Simulation summary

When initially bare Pd(111), after adsorbing 11.4 H per nm² (0.79 nm² cell) is calculated with r2SCAN+rVV10 (remark: from a provisional projection; r2SCAN+rVV10's magnetism here may be an artefact), the mean H–Pd pair ICOHP at the fcc adsorption site (added H coordinated by 3 Pd) is -1.68 eV and the mean ICOBI bond order of the H–Pd bonds of an fcc-site H adatom bonded to 3 Pd is 0.24.